Simulation summary

beta-Si3N4 [P63/m], B on Si's site next to C on Si's site, charge +1, Cs symmetry, local vibrational mode: the highest of 4 found about its light atoms, mainly a stretch of N-C; PBEsol at r2SCAN's lattice (remark: further local modes may be missing); harmonic wavenumber 1286 cm^-1
amorphous SiO2 with 4.1 OH per nm², band of the Si-O stretch of OH bonded to Si (mixed with the motion of the slab's own bonds; bend of OH bonded to Si; the lower in wavenumber of 2 such; one mode per cell) at the reacting site after the step O-H* + SiH3(NiPr2) → O-SiH3* + HNiPr2, 1.5 nm² cell; DFT-PBEsol (remark: such values missed their lab check in r2SCAN+rVV10; one small patch, and a learned potential made the glass; the product may have lower forms); harmonic wavenumber 911 cm^-1